{"formula": "amorphous SiO2 with 4.1 OH/nm²", "case": "reaction O-H* + O-SiF3* → (O)2SiF2* + HF (later ligand exchange; following O-H* + SiF4 → O-SiF3* + HF; the grafted Si is bonded to one O of the surface), 1.45 nm² cell", "xc": "r2SCAN+rVV10", "remark": "one patch of a glass that a learned potential made", "new Si-O bond length in the product [Å]": 1.62, "new H-O bond length in the product [Å]": 0.96}
{"formula": "bare α-Al2O3(0001)", "case": "reaction SiH2(NEt2)2 → SiH2(NEt2)* + NEt2* (dissociative adsorption), 1.37 nm² cell", "xc": "r2SCAN+rVV10", "newly formed Si–O bond distance in the final state [Å]": 1.76, "newly formed N–Al bond distance in the final state [Å]": 1.81}
{"formula": "H-covered Si(110) with one adatom bound to each topmost Si", "case": "etch step (*Si)Si(OH)3 + H2O2(g) → *Si(OH) + Si(OH)4(g) (H2O2 breaking the last Si-Si back bond; once the site has reacted with 2 H2O), 1.25 nm² cell", "xc": "r2SCAN+rVV10", "remark": "may include the relief of strain in an etched pit", "newly formed Si–O bond distance in the product state [Å]": 1.67}
{"formula": "amorphous Si3N4 with NH2 and NH surface densities of 4.3 and 4.3 nm⁻²", "case": "etch step (*N)2(*NH)Si(OH) + H2O(g) + H2O(g) → (*N)(*NH)Si(OH)2 + *NH + H2O(g) (H2O breaking the Si-N back bond (to *N), with a second H2O as the proton's relay), at the Si that starts bonded to O at 1.64, N at 1.71, N at 1.79 and N at 1.86 Å, whose 1.86 Å bond breaks, 1.16 nm² cell", "xc": "r2SCAN+rVV10", "remark": "its edge-sharing tetrahedra may be unusually reactive; one patch of a glass that a learned potential made; one site of one small amorphous model; the surface is metastable, as it has a lower form", "newly formed Si–O bond distance in the product state [Å]": 1.66, "newly formed N–H bond distance in the product state [Å]": 1.02}